r2SCAN run on LiBeGaAs₂ [P4̄m2] finished: density = 4.42 g/cm³, energy above competing phases = 102 meV/atom, cohesive energy = 3.22 eV/atom
r2SCAN run on MgFe₂Ir₄Be(111) surface [I4₁/amd] finished: work function = 4.54 eV
r2SCAN+rVV10 run on Y3SbSe3 [I4132] finished: density = 5.06 g/cm³, energy above competing phases = 29 meV/atom, cohesive energy = 5.36 eV/atom
r2SCAN run on Ba2Pt [Pnma], (201) surface finished: surface energy = 0.41 J/m²
r2SCAN run on 2H-NbS₂(0001) surface finished: ionization potential = 6.28 eV
r2SCAN run on Mo2P [Pnma] finished: density = 8.32 g/cm³, energy above competing phases = 12 meV/atom, cohesive energy = 5.34 eV/atom, states at Fermi level = 0.47 per eV per atom
r2SCAN run on NaIr2B2 [I4/mmm] finished: formation energy = -0.31 eV per atom
r2SCANh run on In₂GeS₄ [C2/m] finished: calculated band gap = 1.22 eV